{"compound": "calcium ferrite-type SrSc2O4", "method": "TASK", "calculated difference between the minimum direct gap and the fundamental gap with the TASK functional [eV]": 0.00}
{"compound": "TaRuSi", "space_group": "Pnma, #62", "method": "optB86b-vdW", "formation energy [eV per atom]": -0.63}
{"compound": "ZnIn2GeN4(110) slab", "space_group": "I-4, #82", "method": "r2SCAN+rVV10", "specific surface energy [J/m²]": 2.64}
{"compound": "Ti3Te2", "space_group": "I4/mmm, #139", "method": "GGA-PBEsol", "formation energy [eV per atom]": -0.58}
{"compound": "RbRaYWO6", "space_group": "F-43m, #216", "method": "r²SCAN", "net magnetic moment μ [μ_B/atom]": 0.00}
{"compound": "CdGaAsS", "space_group": "Pmm2, #25", "method": "HSE", "formation energy [eV per atom]": -0.59}
{"compound": "Na3SnBi2", "space_group": "P4/mmm", "method": "r2SCAN+rVV10", "shear modulus G [GPa]": 17, "elastic modulus [GPa]": 44}
{"compound": "PbV4O12(101) slab", "space_group": "Pbcn, #60", "method": "r²SCAN", "ionisation energy [eV]": 8.89}
{"compound": "Ba2MgTaO6", "space_group": "Fm-3m, #225", "method": "G₀W₀@r2SCAN", "band narrowing at E_F from r2SCAN to G0W0 [%]": 5, "width of the occupied bands in r²SCAN-based single-shot GW [eV]": 5.50, "Fermi-level renormalisation factor Z from single-shot GW on r²SCAN": 0.46}
{"compound": "Ga3AlSb4", "space_group": "I-42m, #121", "method": "G₀W₀@r2SCAN", "calculated G0W0 band gap to which the spectrum is shifted [eV]": 1.14, "calculated G0W0 band gap [eV]": 1.14}
{"compound": "LaCu2O4", "space_group": "C2/m, #12", "method": "r2SCAN+U", "atomic volume [Å3/atom]": 13.2}
{"compound": "Co2BeB2", "space_group": "Cmmm, #65", "method": "r²SCAN", "atomic volume [Å3/atom]": 7.8}